Simulation summary

Ca substituting for Sr in C14 SrMg2 [P63/mmc] (1 in 12) was studied in DFT (PBEsol), where its cell parameter a equals 6.404 Å, its lattice constant c equals 10.21 Å, its average bond length at the dopant site (16 nearest neighbors) equals 3.740 Å and its relative variation of the volume per atom equals -0.780 %.
Within DFT (PBEsol), a Nb_Ti center in pyrophanite (manganese titanate) [R-3] (1 of 8 replaced) is found to have a cell parameter a of 5.095 Å, a lattice constant c of 14.14 Å, an average bond length at the dopant site (6 nearest neighbors) of 2.009 Å and a relative variation of the volume per atom of 1.040 %.